DFT results

Q: What does r2SCAN give for a (0001)-oriented rhombohedral Ni3S2 surface (7.0 Å thin film)?
A: The density of states within about 0.2 eV of the Fermi level is 0.977 states/eV per atom.

Task: estimate the PBEsol result for the (100) surface of TaTiRu2 (space group Pmma) (8.8 Å film).
Answer: mean distance to the nearest neighbour 2.591 Å, distance between the film's outermost nuclei 6.679 Å and shortest distance between two atoms 2.510 Å

Task: estimate the LDA result for a (111)-oriented delta-H2Ti surface (12.8 Å thin film) (remark: doubtful: it includes the strain energy of another functional's geometry).
Answer: surface energy 1.9 J/m2

Task: estimate the r²SCAN+rVV10 result for a (110)-oriented B1 CdO surface (5.0 Å thin film).
Answer: work function 4.9 eV

Q: What does PBE give for NbO7ScY2 (space group No. 8)?
A: The energy of formation is -3.3 eV/atom.

Task: estimate the RPBE+D3(BJ) result for a 2D sheet of Cl2Zn (space group No. 166) (1-layer).
Answer: electron affinity 3.1 eV

Task: estimate the HSE06 result for a 2D sheet of SSeW (remark: doubtful).
Answer: electron affinity 4.0 eV

Measurements on Si (Fd-3m) find a shear modulus of 64.1 GPa, a Young's modulus of 163 GPa, a C11 of 165.78 GPa (single crystal, 298 K), a C12 of 65 GPa (298 K), a C44 of 80.36 GPa and a Poisson's ratio of 0.22 (298 K).
Task: estimate the MACE-MPA-0 (machine-learned potential) result for Si.
Answer: shear modulus (Hill average) 49.14 GPa, Young's modulus (Hill average) 123.9 GPa, elastic constant C11 127.3 GPa, elastic constant C12 65.86 GPa, elastic constant C44 67.29 GPa and Poisson's ratio (Hill average) 0.261